First-principles data

Li2 Ni1 O4 Ti1 (P2/m) by r2SCAN+U => formation energy -2.43 eV/atom
Be1 Mn1 O3 (R-3c) by r2SCAN+U => formation energy -2.19 eV/atom
Cr2 F6 K1 (I-4m2) by r2SCAN+U => formation energy -2.96 eV/atom
Li2 Te1 (P6_3/mmc) by r2SCAN+D4 => formation energy -1.08 eV/atom [measured: Li2 Te1 (Fm-3m): formation enthalpy -355.64 kJ/mol (298.15 K)]